Crystal, Symmetry, Method, Density [g/cm3], ⟨d_NN⟩ [angstrom], Lattice parameter a [angstrom], b [angstrom], Cell parameter along the c axis [angstrom], Angle β between the conventional lattice vectors a and c [degrees]
BiAlS3, P21/m, r2SCAN, 4.645, 2.473, 6.033, 3.658, 11.00, 102.0